Computed values

near-interface oxygen vacancy in the a-Al₂O₃/ZnO(11-20) stack, 1.7 Å into the amorphous Al2O3 from interface 1, total charge +2, reaction: H in the O vacancy + H on a nearby anion → the vacancy + H2 by r2SCAN + transition-state theory with a kT/h prefactor (remark: one path at one site in one model; not checked against measurements) -> decadic logarithm of the forward rate constant in 1/s, corrected for zero-point energy, at 125 °C 10.5, decadic logarithm of the forward rate constant in 1/s, corrected for zero-point energy, at 400 °C 11.7, log10 of the ZPE-corrected reverse rate constant in s⁻¹ at 125 °C 7.9, log10 of the ZPE-corrected reverse rate constant in s⁻¹ at 400 °C 10.2
splitting of an adsorbed CHCCCH molecule into 2 CHC adspecies on Rh(100) by optB88-vdW//rev-vdW-DF2 (remark: the same calculation in rev-vdW-DF2 missed its lab check) -> forward barrier Ea,fwd, referenced to the adsorbed reactant 1.31 eV, transition-state energy referenced to the vapour-phase reactant -3.44 eV
germanium (Ge) (Fd-3m), ordered alloy formed by replacing 1 out of every 16 Ge atoms with O, neutral Ge15O cell of symmetry Imm2 by DFT-r2SCAN (remark: good to about 1 Å³) -> volume change per O atom relative to the pure host -4.3 Å3
trigonal ditungsten carbide (W₂C) (P-31m), interstitial In (Inᵢ) diffusion by DFT-r2SCAN (remark: not checked against measurements) -> migration barrier within the (001) plane 0.94 eV, 3D migration barrier 2.36 eV, dissolution energy of In at the rate-limiting saddle point (reference: bulk indium) 8.85 eV
α-cristobalite SiO₂(101) slab bearing 4.9 single silanols (≡Si-OH) per square nanometer of surface, band of the symmetric Si-C stretch of CH3 bonded to Si (mixed with the symmetric Si-O stretch of O bonded to two Si; one mode per cell) at the reacting site before the step O-SiMe3* + SiH2(NEt2)2 → O-SiH2(NEt2)* + SiMe3(NEt2) (earlier: SiMe3(NMe2) binds at O-H and loses NMe2 as HNMe2), 1.6 nm² cell by DFT-PBEsol (remark: not checked against measurements; less sure, as it couples to atoms that were held; rough, from few k-points) -> sum of the two in-plane components of the infrared intensity per cell 1.1 km/mol
A-lanthanum oxide, pair made of Sr replacing La and Si replacing La (Sr_La–Si_La), charge -2, atom: Si with 3 O at 1.71 to 1.82 Å, part of the defect by r2SCAN ΔSCF (remark: such values missed their lab check; the frozen core may make Si's shifts 10 to 20% too large) -> Si 2p core-level shift with respect to Si_La in the +1 charge state -1.78 eV, Si 2p initial-state CLS vs. Si_La (q = +1) -1.19 eV, final-state relaxation contribution to the Si 2p BE shift (reference: Si on the La sublattice at charge +1) -0.59 eV
amorphous In-Zn-O with In:Zn = 1:2, O atom (neighbours In at 2.09 Å (which has 5 O), In at 2.22 Å (6 O), In at 2.29 Å (6 O), In at 2.31 Å (6 O)), defect-free, quenched sample 6, 1 eV broadening, energy scale calibrated to ZnO's measured peak by LAK with a full core hole on r2SCAN geometries (remark: such values missed their lab check; a learned potential made the glass) -> oxygen K-edge photoabsorption onset (defined by σ reaching 0.25 Mb) 531.24 eV, O K-edge absorption centroid position in the 528–548 eV window 538.09 eV, location of the 1st of 2 maxima in the O K-edge absorption cross-section 533.5 eV, O K-edge photoabsorption peak location (no. 2 of 2) 538.6 eV
cubic zirconium nitride (ZrN) (Fm-3m), interstitial Re (Reᵢ) diffusion by DFT-r2SCAN -> rhenium Bader net charge in the minimum-energy state 0.09 e, Re magnetic moment in the lowest-energy configuration 0 μ_B, relaxation volume in the lowest-energy state 25.2 Å3, minimum Re-N distance in the ground state 2.02 angstrom, minimum Re-Zr distance in the ground state 2.27 angstrom
Pb adatom on free-standing h-BN monolayer containing a four-atom nanopore (one N and its three nearest neighbours) with O in place of its 6 rim atoms by rev-vdW-DF2 on r2SCAN+rVV10 geometries (remark: not checked against measurements; assumes that the spin changes freely) -> cross-layer diffusion barrier starting at the landing site 1.07 eV
MoF₅ adsorbed on Mo(110) with an F precoverage of 10.7 nm⁻², 1.12 nm² cell by RPBE//rev-vdW-DF2 (remark: the same calculation in rev-vdW-DF2 missed its lab check on clean surfaces; the layer rearranges into a higher form than its reference, and a lower one may exist; an adsorbed state may be short-lived; it may split as it lands; the layer has a lower arrangement that the search missed) -> adsorption energy, with more negative values meaning stronger binding -0.75 eV, change in E_ads with respect to the pristine surface (positive = less strongly bound) 1.87 eV
amorphous oxide with a metal composition of In:Ga:Zn = 3:1:2, Zn atom (bonded to 4 O; 3.93 Å from the defect) at an O vacancy holding one H (charge -1; as H on metal; the missing O was bonded to 3 In and 1 Ga; nearest metals In at 2.0 Å, Ga at 2.1 Å, In at 2.2 Å, In at 2.2 Å and Zn at 3.3 Å) by DFT-r2SCAN (remark: not checked against measurements; a learned potential made the glass; it may ionize in a larger cell; metals trap two of the electrons, and in HSE06 such forms are almost never as stable as charge +1; without the cell's charged background, about 0.2 eV higher per unit of positive charge; with the core hole its sign may differ) -> ΔEB(Zn 1s, initial state) with respect to the pristine-film Zn average -0.26 eV, initial-state Zn 1s core-level binding energy shift relative to the same atom in the defect-free structure 0.05 eV
zinc-blende gallium arsenide, Co at an interstitial site (Coᵢ), charge +1, 2 unpaired electrons by PBEsol (partly with r2SCAN force constants) + T-matrix (remark: not checked against measurements; the defect's scattering is probably a little low; a charged defect's resonance can depend on the cell's size; leaves out scattering by the defect's spin or reorientation) -> lowest frequency of resonant phonon scattering, identified from phase shifts, sharp or broad 3.2 THz